formula, space group, system, method, result
Sr₃AlSb₃, "Cmce, no. 64", "neutral point defect V_Sr, 8f position, fractional coordinates 0, 0.19, 0.15, strontium-rich environment", r2SCAN+rVV10, unrelaxed E_form 4.58 eV; change in total magnetic moment 0.0 Bohr magnetons
Y3C4, P4/mnc, "neutral C vacancy, site 8h at 0.11 0.7 0, C-rich", DFT (r2SCAN), unrelaxed E_form 1.53 eV